[r2SCAN] trigonal PdIrTeO₆ (P-31c, no. 163): ΔE_f = -0.8 eV atom⁻¹
[r2SCAN] CaRhZnSi2 (I-4m2): ΔE_f = -0.6 eV atom⁻¹
[r2SCAN] trigonal PtRu₂O₆ (P-3m1, no. 164): ΔE_f = -0.9 eV atom⁻¹
[r2SCAN+U] orthorhombic Rb₂PuF₅ (Pnma, no. 62): ΔE_f = -3.6 eV atom⁻¹